Simulation summary

FeTa4Ge (P4/mcc) by r2SCAN with spin–orbit coupling => magnetocrystalline anisotropy constant -4.47 MJ/m³, MAE -2.7 meV per magnetic atom
Fe5RhPd4 (P4/mmm) by r2SCAN with spin–orbit coupling => magnetocrystalline anisotropy constant 0.79 MJ/m³, MAE 0.13 meV per magnetic atom, magnetic anisotropy field HK 1.3 T, κ (magnetic hardness) 0.64, theoretical maximum energy product 483 kJ/m³
Co3Hf2Sc2 (R-3m) by r2SCAN with spin–orbit coupling => magnetocrystalline anisotropy constant -0.034 MJ/m³, MAE -0.0086 meV per magnetic atom
GaNi6Ge (P4/mmm) by r2SCAN with spin–orbit coupling => magnetocrystalline anisotropy constant 0.0093 MJ/m³, MAE 0.0009 meV per magnetic atom
EuZnAsF (P4/nmm) by r2SCAN with spin–orbit coupling => magnetocrystalline anisotropy constant 0.12 MJ/m³, MAE 0.057 meV per magnetic atom
ZnCo3Zr2 (R-3m) by r2SCAN with spin–orbit coupling => magnetocrystalline anisotropy constant -1.89 MJ/m³, MAE -0.35 meV per magnetic atom
Na2MnS3 (C2/m) by r2SCAN with spin–orbit coupling => magnetocrystalline anisotropy constant 0.015 MJ/m³
Ni15FeGe4 (P4/mmm) by r2SCAN with spin–orbit coupling => magnetocrystalline anisotropy constant -0.15 MJ/m³, MAE -0.035 meV per magnetic atom
MnPd6Au (P4/mmm) by r2SCAN with spin–orbit coupling => magnetocrystalline anisotropy constant -0.18 MJ/m³, MAE -0.14 meV per magnetic atom
Ca3Mn2Si4O14 (C2/c) by r2SCAN with spin–orbit coupling => magnetocrystalline anisotropy constant 0.052 MJ/m³, MAE 0.044 meV per magnetic atom
SnNi9Fe2 (P4/mmm) by r2SCAN with spin–orbit coupling => magnetocrystalline anisotropy constant -0.29 MJ/m³, MAE -0.025 meV per magnetic atom
Fe2Pt8Al (C2/m) by r2SCAN with spin–orbit coupling => magnetocrystalline anisotropy constant 2.58 MJ/m³, MAE 1.3 meV per magnetic atom, magnetic anisotropy field HK 11 T, κ (magnetic hardness) 2.96, theoretical maximum energy product 74 kJ/m³
Ru3Co3Y2B4 (P2/m) by r2SCAN with spin–orbit coupling => magnetocrystalline anisotropy constant 0.42 MJ/m³, MAE 0.13 meV per magnetic atom
Al3Fe4Ta (P4/mmm) by r2SCAN with spin–orbit coupling => magnetocrystalline anisotropy constant 0.43 MJ/m³, MAE 0.069 meV per magnetic atom
FeCr3Zr2 (C2/m) by r2SCAN with spin–orbit coupling => magnetocrystalline anisotropy constant 0.40 MJ/m³, MAE 0.061 meV per magnetic atom
CoFe6 (R-3) by r2SCAN with spin–orbit coupling => magnetocrystalline anisotropy constant 0.30 MJ/m³, MAE 0.021 meV per magnetic atom, magnetic anisotropy field HK 0.29 T, κ (magnetic hardness) 0.24, theoretical maximum energy product 524 kJ/m³